Simulation summary

Within HSE, hexagonal Al$_3$Ga$_2$PdZn$_3$ (P$\bar{6}$2m, hexagonal) (remark: doubtful) is found to have a N(E) within ~0.2 eV of E$_F$ of 0.288 states/eV per atom.